Crystal, Space group, Functional, Bulk modulus [GPa]
Au1 Cu7, "P4/mmm, No. 123", r2SCAN+rVV10, 170
Sb1 Sc3 Te3, "I4132, No. 214", r2SCAN+rVV10, 49
ZrTi2S, Cmcm, r2SCAN meta-GGA, 145
O1 Te1 Zn2, "I-42d, No. 122", r2SCAN meta-GGA, 84